compound & space group & system & method & remark & result \\
\hline
Sc single atom on a free-standing 1H-WSe$_{2}$ monolayer with a single O-for-Se substitution in the top Se layer & - & adsorption site on approach from below & r²SCAN+rVV10 & - & Bader charge of Sc 0.91 e; Hirshfeld moment of Sc 1.66 μB; net spin moment 3 μB; shortest Sc-Se distance 2.67 Å; shortest Sc-W distance 3.52 Å \\
cubic Sc2O3 & Ia-3 & vacancy of O next to interstitial H, charge +1, atom: Sc with 5 O at 2.04 to 2.14 Å and 1 H at 2.17 Å, 2.2 Å from the defect & DFT-r2SCAN & the H fills the vacancy & Bader charge of Sc (ground state) 2.03 e; change in the Bader charge of Sc (from the perfect crystal) -0.04 e \\
single Sc interstitial in amorphous sp² BN & - & for q = +1, averaged over cells with only the lowest-energy site of each counted & DFT-r2SCAN & the glass is a bond-switching model; the guest binds to a flaw of the glass in some cells; an electronic state is unsure & Bader charge of Sc 1.95 e; net spin moment 0.0 μB \\
ZrB$_{2}$ (zirconium boride) & P6/mmm & Sc diffusion by exchange with a vacancy, substituting for Zr, as a complex with a vacant Zr site & DFT-r2SCAN & - & Bader charge of Sc (at the transition state) 1.47 e; magnetic moment of Sc (at the transition state) 0 μB; relaxation volume (at the transition state) 1.1 Å³; shortest Sc-B distance (at the transition state) 2.46 Å; shortest Sc-Zr distance (at the transition state) 2.70 Å \\